Calculated properties

Within PBEsol, trigonal RbScCdBr6 (space group P312, No. 149) (remark: doubtful) is found to have an effective mass of electrons of 1.01 m₀.

rhombohedral LaIrH6 (space group R-3m, No. 166) was studied in MACE-MPA-0 (machine-learned potential), where its formation enthalpy equals -0.58 eV atom⁻¹.